Computed values

With GGA-PBEsol, we obtain for cubic perovskite KNiF3 (remark: doubtful) a directionally averaged hole effective mass (harmonic mean) of 7.734 m_0.

Calculations on Cs2LiCrH6 [P-3m1] (treated as non-magnetic) with DFT-LDA yield a ΔE vs. ferromagnetic start of 1608 meV per Cr atom.